DFT results

| formula | symmetry | theory | remark | alloy formation enthalpy from the C2/m parent compounds Ir$_{3}$Al$_{4}$ and Pt$_{3}$Al$_{4}$ [meV atom⁻¹] |
|---|---|---|---|---|
| Al$_{4}$IrPt$_{2}$ | Cm | PBE | doubtful: the cell and its end members may not have kept one structure | 10.71 |